Relaxed structures from a DFT study of these cases:
- an O vacancy with added N near the interface of SiO2 on Si(001) (model 3)
- an O vacancy near the interface of SiO2 on Si(001) (model 3)

They can include metastable forms and reference structures, such as a clean host or a free molecule. Learned potentials proposed many of the starting structures, and made any amorphous part.

A periodic cell (H6NO68Si133, charge -1), relaxed in HSE06:
208
Lattice="10.8886 0 0 0 10.8886 0 0.5359 0.1607 30.0152" pbc="T T T"
O 2.818 8.181 0.164
O 8.315 2.699 0.268
Si 4.406 4.121 0.637
Si 1.665 7.092 0.626
Si 3.935 9.304 0.641
Si 1.288 1.285 0.726
Si 7.245 1.558 0.792
Si 7.465 7.378 0.801
Si 9.156 9.105 0.76
Si 9.425 3.769 0.856
Si 2.829 5.41 1.87
Si 2.816 0.013 1.983
Si 8.32 5.51 1.999
Si 0.095 8.196 1.987
Si 5.579 8.201 1.965
Si 5.667 2.767 2.063
Si 8.298 10.84 2.113
Si 0.04 2.606 2.189
Si 4.219 1.374 3.333
Si 1.489 4.076 3.331
Si 4.225 6.753 3.291
Si 6.974 4.152 3.421
Si 9.715 6.782 3.395
Si 1.454 9.552 3.372
Si 6.842 9.558 3.425
Si 9.628 1.258 3.539
Si 2.85 2.723 4.699
Si 0.164 5.421 4.748
Si 2.85 8.14 4.662
Si 8.276 8.156 4.705
Si 5.526 0.033 4.773
Si 8.287 2.726 4.779
Si 5.553 5.45 4.753
Si 0.139 10.832 4.837
Si 1.504 1.363 6.104
Si 6.907 1.376 6.125
Si 4.195 4.067 6.098
Si 9.681 4.068 6.113
Si 1.512 6.799 6.085
Si 6.93 6.812 6.101
Si 4.175 9.509 6.08
Si 9.622 9.478 6.132
Si 8.298 5.432 7.447
Si 0.144 2.707 7.473
Si 5.544 2.713 7.475
Si 2.85 5.438 7.461
Si 11.007 8.122 7.459
Si 5.559 8.175 7.453
Si 2.834 10.87 7.456
Si 8.273 10.88 7.469
Si 4.202 1.323 8.823
Si 9.652 1.349 8.819
Si 1.497 4.072 8.831
Si 6.922 4.08 8.802
Si 4.207 6.805 8.822
Si 9.659 6.767 8.835
Si 1.464 9.509 8.807
Si 6.907 9.528 8.842
Si 2.878 2.712 10.173
Si 8.267 2.711 10.154
Si 5.586 5.45 10.168
Si 11.016 5.406 10.203
Si 8.281 8.141 10.165
Si 2.824 8.158 10.173
Si 5.534 10.866 10.224
Si 11 10.86 10.171
Si 1.506 1.339 11.489
Si 6.916 1.364 11.538
Si 4.26 4.079 11.536
Si 9.606 4.06 11.537
Si 1.491 6.785 11.549
Si 9.624 9.497 11.525
Si 6.929 6.794 11.561
Si 4.17 9.477 11.592
Si 10.973 2.649 12.796
Si 5.654 2.787 12.934
Si 2.912 5.446 12.88
Si 8.281 5.447 12.941
Si 10.989 8.151 12.882
Si 2.823 10.891 12.913
Si 8.25 10.851 12.864
Si 5.537 8.084 12.956
Si 1.435 4.077 14.05
Si 9.717 1.21 14.165
Si 4.271 1.396 14.196
Si 1.374 9.553 14.226
Si 9.613 6.837 14.294
Si 6.86 9.523 14.255
Si 7.011 4.112 14.425
Si 4.273 6.674 14.421
Si 2.849 2.802 15.381
Si 8.515 2.651 15.532
Si 11.049 5.418 15.493
Si 2.817 8.212 15.472
Si 8.201 8.186 15.645
Si 10.959 10.841 15.628
Si 5.56 10.946 15.641
Si 5.729 5.397 16.035
O 1.988 1.745 16.356
Si 10.201 3.704 16.824
Si 1.676 6.665 16.765
Si 7.26 1.21 16.878
Si 3.992 9.65 16.862
Si 9.344 9.781 16.87
Si 3.404 4.154 17.21
Si 6.862 7.091 17.234
O 2.892 5.696 17.268
N 5.127 4.305 17.354
O 8.269 10.921 17.413
Si 1.161 2.444 17.579
H 3.072 10.535 17.625
O 6.675 2.106 18.13
H 9.635 4.185 18.097
O 0.96 7.27 18.092
O 9.872 9.03 18.248
O 2.395 3.352 18.26
Si 5.352 8.517 18.336
O 0.55 1.38 18.643
Si 6.146 3.586 18.551
O 7.435 4.526 18.912
Si 10.546 7.721 18.909
O 9.517 6.462 18.971
Si 7.932 6.081 19.111
O 6.017 9.782 19.177
O 4.732 7.54 19.521
O 5.259 3.397 19.894
Si 10.912 1.271 20.16
O 9.3 1.125 20.394
O 11.061 8.145 20.39
O 4.707 0.877 20.497
Si 5.633 10.451 20.598
O 7.674 6.416 20.699
O 0.673 10.799 20.766
O 0.463 2.64 20.872
Si 4.599 2.415 20.99
Si 4.533 7.755 21.113
O 3.061 2.785 21.199
Si 10.905 9.435 21.342
O 7.003 10.902 21.308
O 1.586 4.987 21.4
O 4.822 9.32 21.448
Si 8.57 0.215 21.53
O 3.027 7.299 21.483
O 9.313 9.669 21.553
Si 1.641 3.372 21.679
O 5.522 6.849 22.015
Si 7.002 6.223 22.152
Si 2.328 6.101 22.303
O 5.372 2.584 22.405
O 6.969 4.66 22.585
O 0.727 9.166 22.76
O 8.765 0.888 22.984
O 3.471 5.271 23.093
O 1.322 3.017 23.218
Si 6.216 3.499 23.426
O 1.356 6.719 23.43
O 7.751 7.013 23.357
H 1.84 3.415 23.921
Si 0.671 8.084 23.943
O 7.21 2.542 24.265
O 10.053 7.737 24.326
Si 8.103 1.203 24.41
O 5.278 4.202 24.548
Si 3.938 5.086 24.612
Si 8.595 7.237 24.715
O 7.197 10.824 24.912
O 1.402 8.681 25.235
O 2.735 4.255 25.326
O 4.173 6.52 25.304
O 9.32 1.487 25.438
O 8.703 5.831 25.532
O 7.968 8.393 25.67
O 5.455 8.832 25.724
Si 6.893 9.579 25.914
H 2.893 10.6 25.928
O 0.771 2.694 26.169
Si 4.583 7.634 26.403
Si 2.176 9.426 26.435
Si 10.156 2.229 26.595
Si 2.043 3.576 26.62
O 9.362 3.603 26.962
Si 8.98 5.183 26.989
O 3.255 8.336 27.011
O 3.145 2.629 27.316
O 5.326 4.15 27.41
O 6.922 10.199 27.417
O 5.432 6.83 27.535
O 1.637 4.761 27.626
O 1.112 9.922 27.554
O 10.203 6.01 27.686
O 10.332 1.135 27.788
O 5.375 1.445 27.764
O 7.627 5.351 27.849
Si 4.586 2.829 28.011
Si 6.044 5.44 28.107
Si 6.152 0.226 28.507
Si 11.029 10.758 28.545
Si 0.578 5.513 28.579
O 9.94 9.742 29.197
O 1.377 6.705 29.317
O 5.107 10.178 29.318
H 7.719 7.291 29.384
O 7.211 0.916 29.503
O 4.415 3.139 29.588
O 10.887 4.449 29.633
O 5.772 5.356 29.707
O 0.964 0.395 29.823
H 2.405 2.406 29.803

A periodic cell (H6NO68Si133, charge -1), relaxed in HSE06:
208
Lattice="10.8886 0 0 0 10.8886 0 0.5359 0.1607 30.0152" pbc="T T T"
O 2.819 8.182 0.178
O 8.314 2.705 0.274
Si 4.41 4.112 0.646
Si 1.666 7.09 0.627
Si 3.936 9.306 0.65
Si 1.293 1.274 0.73
Si 7.247 1.56 0.793
Si 7.464 7.378 0.798
Si 9.153 9.102 0.764
Si 9.431 3.77 0.857
Si 2.831 5.409 1.869
Si 2.826 0.02 1.99
Si 8.326 5.514 1.994
Si 0.096 8.198 1.985
Si 5.582 8.205 1.963
Si 5.672 2.766 2.071
Si 8.301 10.841 2.112
Si 0.046 2.605 2.187
Si 4.224 1.379 3.342
Si 1.491 4.079 3.33
Si 4.225 6.761 3.281
Si 6.98 4.16 3.414
Si 9.717 6.786 3.393
Si 1.455 9.558 3.365
Si 6.843 9.563 3.423
Si 9.63 1.262 3.533
Si 2.853 8.147 4.649
Si 2.854 2.733 4.702
Si 0.166 5.426 4.745
Si 5.557 5.465 4.735
Si 8.279 8.162 4.7
Si 5.531 0.038 4.775
Si 8.29 2.733 4.769
Si 0.142 10.841 4.827
Si 1.5 1.371 6.098
Si 6.912 1.39 6.118
Si 4.205 4.092 6.082
Si 9.679 4.072 6.104
Si 1.519 6.809 6.074
Si 6.928 6.819 6.09
Si 4.172 9.514 6.07
Si 9.627 9.491 6.118
Si 8.295 5.436 7.431
Si 11.015 8.139 7.438
Si 5.554 8.181 7.44
Si 2.834 10.88 7.444
Si 0.134 2.711 7.468
Si 5.557 2.747 7.456
Si 2.858 5.452 7.452
Si 8.281 10.894 7.454
Si 4.193 1.373 8.781
Si 9.645 1.356 8.829
Si 1.498 4.077 8.805
Si 6.937 4.091 8.812
Si 4.212 6.816 8.823
Si 9.661 6.781 8.792
Si 1.465 9.52 8.799
Si 6.904 9.547 8.807
Si 11.014 5.419 10.15
Si 8.278 8.148 10.112
Si 5.539 10.931 10.146
Si 2.862 2.724 10.163
Si 8.277 2.722 10.188
Si 5.587 5.452 10.169
Si 2.83 8.181 10.17
Si 11.008 10.872 10.174
Si 1.506 1.353 11.509
Si 6.865 1.389 11.545
Si 4.237 4.082 11.527
Si 9.66 4.084 11.534
Si 1.489 6.764 11.507
Si 6.948 6.816 11.524
Si 9.612 9.489 11.484
Si 4.179 9.593 11.507
Si 11.045 2.71 12.845
Si 10.943 8.078 12.815
Si 5.565 8.232 12.796
Si 8.201 10.828 12.806
Si 2.901 5.449 12.875
Si 8.295 5.441 12.903
Si 2.846 10.929 12.934
Si 5.547 2.764 12.977
Si 9.583 1.314 14.051
Si 1.425 9.433 14.096
Si 1.562 4.045 14.205
Si 4.279 6.892 14.175
Si 6.934 4.163 14.331
Si 9.632 6.782 14.304
Si 6.867 9.516 14.26
Si 4.178 1.417 14.382
Si 10.858 10.725 15.352
Si 8.346 2.672 15.502
Si 11.088 5.388 15.534
Si 2.81 8.173 15.485
Si 5.706 5.734 15.637
Si 8.211 8.139 15.643
Si 5.573 10.916 15.675
Si 3.053 3.009 15.76
O 1.031 0.822 16.108
Si 10.099 3.64 16.714
Si 1.766 6.563 16.841
Si 7.269 1.157 16.939
Si 4.013 9.607 16.868
Si 9.375 9.714 16.855
Si 4.226 4.621 16.953
Si 0.795 1.993 17.198
O 2.3 2.587 17.205
Si 6.89 7.042 17.27
O 2.957 5.611 17.38
O 8.342 10.877 17.365
H 3.101 10.523 17.606
H 9.712 4.044 18.075
O 1.042 7.23 18.136
N 5.079 4.056 18.197
O 9.966 8.989 18.201
O 6.875 1.957 18.279
Si 5.38 8.502 18.375
O 11.162 1.251 18.539
Si 6.362 3.393 18.908
Si 10.605 7.68 18.919
O 7.704 4.371 19.024
O 9.563 6.44 18.96
Si 8.008 5.952 19.154
O 5.975 9.794 19.226
O 4.745 7.52 19.535
Si 10.941 1.243 20.129
O 11.06 8.135 20.406
O 9.366 1.193 20.539
O 6.003 3.013 20.454
O 0.735 2.583 20.679
O 7.731 6.329 20.735
Si 5.667 10.381 20.708
O 0.723 10.768 20.714
O 4.677 0.759 20.789
O 3.335 2.968 21.008
Si 4.576 7.659 21.137
Si 4.79 2.321 21.226
O 7.067 10.853 21.339
O 1.631 4.939 21.422
Si 10.956 9.434 21.355
O 3.054 7.26 21.512
O 4.951 9.184 21.547
Si 8.612 0.241 21.616
Si 1.859 3.322 21.556
O 9.384 9.709 21.631
O 5.53 6.677 21.988
Si 7.024 6.106 22.172
Si 2.347 6.064 22.329
O 6.986 4.561 22.672
O 5.215 2.501 22.793
O 0.801 9.153 22.76
O 8.734 0.922 23.071
O 1.604 2.786 23.061
O 3.485 5.255 23.147
O 1.341 6.685 23.427
O 7.736 6.955 23.366
Si 6.206 3.485 23.604
H 2.055 3.203 23.797
Si 0.678 8.063 23.936
O 10.037 7.759 24.277
Si 8.09 1.199 24.509
O 7.222 2.559 24.457
O 5.339 4.329 24.688
Si 3.934 5.106 24.672
Si 8.598 7.222 24.701
O 7.18 10.808 24.96
O 2.752 4.21 25.34
O 1.384 8.627 25.261
O 4.07 6.554 25.361
O 9.323 1.431 25.532
O 8.749 5.828 25.532
O 7.958 8.366 25.669
O 5.445 8.818 25.761
Si 6.888 9.55 25.942
H 2.843 10.597 25.88
O 0.766 2.678 26.178
Si 4.546 7.647 26.448
Si 2.148 9.429 26.431
Si 10.16 2.228 26.647
Si 2.04 3.559 26.628
O 9.368 3.609 26.99
Si 8.981 5.188 26.997
O 3.242 8.386 27.063
O 3.128 2.614 27.354
O 5.312 4.136 27.444
O 6.928 10.168 27.449
O 1.085 9.945 27.544
O 1.626 4.759 27.616
O 5.394 6.821 27.568
O 10.191 6.017 27.718
O 5.372 1.433 27.773
O 7.611 5.363 27.831
O 10.352 1.178 27.876
Si 4.577 2.812 28.033
Si 6.032 5.434 28.117
Si 6.154 0.217 28.516
Si 0.58 5.512 28.581
Si 11.03 10.76 28.572
O 9.932 9.741 29.204
O 1.386 6.702 29.318
O 5.104 10.181 29.331
H 7.717 7.292 29.382
O 7.211 0.917 29.509
O 4.413 3.118 29.616
O 10.904 4.445 29.643
O 5.785 5.341 29.723
H 2.382 2.384 29.78
O 0.981 0.341 29.866
